Compound & Symmetry & Method & Remark & Enthalpy of formation [eV per atom] \\
\hline
In2GaP2As & Cm & r²SCAN & - & -0.40 \\
potassium magnesium antimonide (KMg$_{4}$Sb$_{3}$) & R-3m & WC & doubtful: it includes the strain energy of another functional's geometry & -0.47 \\
BaSr2ZnSb2O & I4mm & r²SCAN & - & -1.28 \\
V$_{2}$Sn intermetallic & I4/mmm & PET-OMat-S (machine-learned potential) & - & -0.06 \\